Calculated properties

## 3C-GaP, Be replacing Ga, atoms exchanged with reservoirs of the pure elements
r²SCAN with HSE06 band edges results
remark: not checked against measurements
E_form (EF at midgap): 0.15 eV
thermodynamically stable charge state at EF = E_VBM + Eg/2: -1 e

## diffusion of the interstitial N in bulk C54 TiSi2
rev-vdW-DF2 results
remark: the same calculation in r2SCAN missed its lab check
Em: 0.86 eV

## Nb [Im-3m], interstitial Zn
PBEsol on r²SCAN geometries results
remark: not checked against measurements
Zn defect formation energy (reference: elemental bulk Zn): 3.18 eV

## amorphous Ga-Zn-O with Ga:Zn = 2:1, Ga atom (bonded to 4 O; 2.34 Å from the defect) at an O vacancy (charge +2; the missing O was bonded to 2 Ga and 2 Zn; nearest metals Ga at 2.1 Å, Ga at 2.3 Å, Zn at 2.4 Å, Zn at 2.7 Å and Ga at 3.6 Å)
r²SCAN results
remark: not checked against measurements; a learned potential made the glass; without the cell's charged background, about 0.2 eV higher per unit of positive charge; with the core hole its sign may differ
initial-state contribution to the Ga 1s binding energy shift from the average over Ga atoms in the defect-free film: 0.51 eV
Ga 1s binding energy shift in the initial-state approximation, relative to the same atom without the defect: 0.40 eV

## zinc-blende GaAs, Se-vacancy pair (Se_As–V_As), spin-polarized, total moment 0 μB at charge state 0 and 1 μB at charge state -1
DD-r²SCAN results
remark: one charge is never the lowest (negative U); the same atoms are lower as another defect; it has rearranged away from the named sites; one vibration describes it poorly; such barriers missed their lab check, and real ones can be far lower
ΔEb for electron capture, q = 0 (classical, from potential energy curves along the configuration coordinate): 0.09 eV

## AlAs [F-43m], perfect screw dislocation, Burgers vector 1/2⟨110⟩, line along ⟨110⟩, lowest core structure found, dipole array with cores 19 Å apart
r²SCAN results
remark: not checked against measurements
prelogarithmic factor Kb²/4π: 0.336 eV/Å
dislocation excess volume per unit length (average of two inequivalent cores): 2.5 Å³/Å

## bare (101)-oriented anatase TiO2 substrate, ordered monolayer of the thiol C6H6S (R-SH → RS* + H*, R = phenyl, H* on a surface anion)
optB88-vdW on rev-vdW-DF2 geometries results
remark: not checked against measurements; a small difference, which magnifies errors; at one density or more, not every molecule is bonded to the surface; at one density or more, protons moved, so the layer isn't quite the equation's product
reaction energy ΔEr per molecule inserted into the monolayer (from 3.45 to 5.17 molecules/nm², negative if downhill): -0.5 eV

## first intermediate in the aqueous cleavage of the Si-C bond of SiF3-CH2Cl (a cluster model of a low-k film, as made or after a plasma) by F⁻, 3 further explicit waters, etchant at 1 mol/L, associative path; at this point: adduct
ωB97M-V/SMD//B3LYP-D4 results
Wiberg bond order (WBO) of the silicon–carbon bond to the leaving group: 0.72
IAO partial charge of the central Si: 1.96 e
leaving C atom charge (IAO): -0.72 e

## amorphous In-Ga-Zn oxide (In:Ga:Zn = 2:1:1), Ga atom (bonded to 4 O; 3.23 Å from the defect) at an O vacancy holding one H (charge -1; as H on metal; the missing O was bonded to 3 In and 1 Zn; nearest metals In at 1.8 Å, In at 2.1 Å, Zn at 2.2 Å, In at 2.3 Å and Ga at 3.2 Å)
LAK on r²SCAN geometries results
remark: such values missed their lab check; a learned potential made the glass; it may ionize in a larger cell; metals trap two of the electrons, and in HSE06 such forms are almost never as stable as charge +1
⁷¹Ga quadrupole coupling C_Q (eQV_zz/h): 13.9 MHz

## m-ZrO2, N-Ti pair (N_O–Ti_Zr), charge 0, spin 1/2, on the O site with 3 Zr at a mean 2.09 Å, about C1 symmetry, nucleus: O with 3 Zr at 2.03 to 2.18 Å, 2.82 Å from the atom with the most spin
PBEsol on HSE06 geometries results
remark: this charge is never the stable one; the sign means little, as η is near 1
¹⁷O nuclear quadrupole coupling e²Qq/h: -0.89 MHz

## thermal ALD of Ni2Al3 on Al-terminated Ni2Al3(10-11) from Ni(iPr-amd)2, then AlH3(N(CH3)3), doses: 10 Pa for 2 s then 100 Pa for 10 s, with 5 s purges, iPr-amd: N,N'-diisopropylacetamidinate
a mean-field microkinetic model on optB88-vdW//rev-vdW-DF2 (worse than guessing on published processes) results
remark: this model missed its lab check; the precursor already loosens a ligand as it lands; the model has no sink for the precursor's carbon, so any that stays limits growth; saturation is unsure, as dense layers rebuild the surface; growth, off the film's composition, with solid AlN favoured; the co-reactant alone keeps depositing its own metal
net growth per cycle (GPC) of Al at 400 °C: 0.00 atoms/nm²
net growth per cycle (GPC) of Ni at 400 °C: 3.5 atoms/nm²

## interstitial O atom close to the interface between SiO2 and 4H-SiC(11-20), in 4H-SiC at 7.4 Å from interface 2, charge-dependent bonding: 1 C + 2 Si (+2), 4 Si (-2)
r²SCAN results
remark: one site in one model; shallow levels aren't counted; its depth differs with its charge
stable charge state in the p-type limit (EF at the top of the 4H-SiC valence band): 0.00 e
stable charge state at the CBM of 4H-SiC: -2 e

## ceria (CeO2), interstitial Fe atom
r²SCAN results
remark: a lower state may be missing
number of unpaired electrons (q = +5): 3
number of unpaired electrons (q = +3): 1
number of unpaired electrons (q = +2): 4
number of unpaired electrons (q = +1): 3
on-site magnetic moment of Fe in the +5 charge state, integrated over the PAW sphere: 2.35 μB
on-site magnetic moment of Fe in the +3 charge state, integrated over the PAW sphere: 1.00 μB

## α-cristobalite SiO2(101) with a surface NH2 density of 4.9 nm⁻², etch step (*O)3SiF + H2O(g) → (*O)2SiF(OH) + *OH (H2O breaking the Si-O back bond), 1.63 nm² supercell
r²SCAN+rVV10 results
remark: the surface is metastable, as it has a lower form; charges from the smooth valence density
combined Bader charge at the saddle point of the atoms originally in the gas phase: -0.12 e
total Bader charge Q of the gas-derived atoms in the adsorbed-product structure: -0.14 e

## SiO2 on polar GaN surfaces, O vacancy (charge 0; 1.7 Å into the amorphous SiO2 from the interface at the N face (000-1) of GaN; nearest its centre are Ga at 1.3 Å, Si at 1.4 Å and O at 2.4 Å) in a stack
PBEsol on HSE06 geometries results
remark: atoms' shifts narrowly missed their lab check; one small model of the interface
initial-state contribution to the defect-induced Si 2p binding-energy shift of an atom 3.4 Å from the defect's center: 0.03 eV
initial-state contribution to the defect-induced Si 2p binding-energy shift of an atom 3.5 Å from the defect's center: 0.08 eV
defect-induced initial-state N 1s binding-energy shift averaged over 2 atoms 3.7 Å from the defect center: -0.03 eV
initial-state contribution to the defect-induced Ga 2p binding-energy shift of an atom 3.7 Å from the defect's center: -0.01 eV

## the reactant complex of the gas-phase abstraction Cu(P(CH3)3)Cp + O → Cu(P(CH2)(CH3)2)Cp + OH, triplet
ωB97X-D3(BJ) results
C-H internuclear distance for the bond broken in going from reactants to products: 1.10 angstrom
MBO(C–H) for the bond broken during the reaction: 0.93
d(O–H) for the bond formed by the reaction: 2.71 angstrom
Mayer bond index of the O-H bond that the reaction creates: 0.00